Computed values

[r2SCAN] Rb2Au2Cd [P4/mbm]: volume = 30.9 Å3/atom
[r2SCAN+rVV10] cubic BaPtBr6 [F-43m]: crystal density = 5.25 g/cm3, signed distance to the hull of all other phases (positive above) = 41 meV per atom, energy of cohesion = 3.31 eV per atom